Hf2MnAu9 (P4/mmm) | PET-OMat-S (machine-learned potential) | formation energy from the elements -0.2 eV atom⁻¹
SiSb2Te4 (R3m), R3m order with 10% unlike pairs | r²SCAN+rVV10 | formation energy from the elements 0.0 eV atom⁻¹
Nb2GaC (niobium gallium carbide) (R-3m) | HSE | formation energy from the elements -0.6 eV atom⁻¹
L10-ordered FeAu | rSCAN (remark: doubtful: it includes the strain energy of another functional's geometry) | formation energy from the elements 0.1 eV atom⁻¹
Ta8Ru3Mg (P4/mmm) | r²SCAN+SOC | formation energy from the elements -0.1 eV atom⁻¹
V6O (P-31m) | r²SCAN | formation energy from the elements -0.5 eV atom⁻¹
ordered PbSe0.5S1.5 (Pmc21) | SG4 (remark: doubtful: it includes the strain energy of another functional's geometry) | formation energy from the elements -0.3 eV atom⁻¹
NaCl-type neptunium monophosphide | GGA-PBEsol | formation energy from the elements -0.7 eV atom⁻¹
BaTa2S6 (C2/m) | rSCAN (remark: doubtful: it includes the strain energy of another functional's geometry) | formation energy from the elements -1.4 eV atom⁻¹
TaSi3C4 (Amm2) | GGA-PBEsol | formation energy from the elements 0.0 eV atom⁻¹
La2NiCdO6 (R-3) | rSCAN (remark: doubtful: it includes the strain energy of another functional's geometry) | formation energy from the elements -2.5 eV atom⁻¹
Bi5As4Se (Immm) | PET-OMat-S (machine-learned potential) | formation energy from the elements 0.0 eV atom⁻¹